DFT results

formula & space group & system & functional & result \\
\hline
HgGaAlGeAs4 & P222 & (101) surface & r²SCAN & surface formation energy 0.6 J/m^2 \\
orthorhombic MgTi$_{3}$N$_{4}$ & Cmmm, no. 65 & spin-orbit: if heavy & r²SCAN & line resistivity at 8 nm linewidth and 300 K (square cross-section, r2SCAN with any spin-orbit coupling correction) 36.9 μΩ cm \\
orthorhombic Cs$_{4}$OF$_{2}$ & Cmmm, no. 65 & - & r²SCAN+rVV10 & mean atomic volume 30 Å³/atom \\
orthorhombic RhSnSbO$_{6}$ & Cmmm, no. 65 & - & r²SCAN & κ$_{ph}$,a (300 K, r2SCAN BTE) 27.09 W m-1 K-1; lattice thermal conductivity along the b axis at 300 K (BTE, r2SCAN) 33.81 W m-1 K-1; κ$_{ph}$ ∥ c (300 K, BTE, r2SCAN) 43.21 W m-1 K-1; phonon mean-free-path at a normalised accumulated thermal conductivity of 0.5 at 300 K (Peierls–Boltzmann equation, r²SCAN) 91.5 nm; isotopically pure average lattice thermal conductivity at 300 K (r2SCAN, BTE) 35.66 W m-1 K-1; τ$_{4ph}$⁻¹/τ$_{tot}$⁻¹ for heat-carrying modes (r2SCAN-BTE, T = 300 K) 5.9 % \\
α-mercurous molybdate & - & - & r²SCAN+rVV10 & formation enthalpy -1.4 eV atom⁻¹ \\
orthorhombic germanium ditelluride (GeTe$_{2}$) & Fdd2, no. 43 & - & r²SCAN & mean atomic volume 38 Å³/atom \\
orthorhombic BaSrZr$_{2}$S$_{6}$ & Pmc2$_{1}$, no. 26 & - & r²SCANh & calculated energy band gap 2.0 eV \\
orthorhombic Li$_{5}$MgHf$_{18}$N$_{24}$ & Cmmm, no. 65 & - & r²SCAN & bulk modulus B 243 GPa \\
HfTiNb4O8N4 & Pc & (31-1) surface & r²SCAN & surface formation energy 1.3 J/m^2 \\
tetragonal Ga$_{4}$SnSb$_{3}$ & I$\bar{4}$2m, no. 121 & (102) slab & r²SCAN & surface formation energy 0.6 J/m^2 \\
TlBi & P3m1 & - & r²SCAN+rVV10 & formation enthalpy 0.0 eV atom⁻¹ \\
ScAl2N3 & Cmc21 & - & r²SCAN & magnetic moment 0.0 Bohr magnetons per atom \\